Computed values

reaction MoOCl4(g) + 5 BH3(g) → Mo(s) + 4 BH2Cl(g) + BH2OH(g) + 2 H2(g) / optB88-vdW//rev-vdW-DF2 (remark: this method missed its lab check, putting depositions too far uphill) / reaction energy (electronic) -4.12 eV / Gibbs free energy change at 200 °C for gaseous reactants and products each at 1 bar -4.73 eV / Gibbs free energy change at 300 °C for gaseous reactants and products each at 1 bar -4.87 eV / Gibbs free energy change at 400 °C for gaseous reactants and products each at 1 bar -5.00 eV
Ru(CO)4(g) → Ru(s) + 4 CO(g) / rev-vdW-DF2 (remark: this method missed its lab check, putting depositions too far uphill) / reaction energy (electronic) 1.98 eV / Gibbs free energy change at 200 °C for gaseous reactants and products each at 1 bar -0.14 eV / Gibbs free energy change at 300 °C for gaseous reactants and products each at 1 bar -0.54 eV / Gibbs free energy change at 400 °C for gaseous reactants and products each at 1 bar -0.94 eV